Simulation summary

Compound	Space group	Method	Volume per atom [A^3/atom]
MnFeSn$_{2}$	Fm$\bar{3}$m, #225	HSE12s	21.0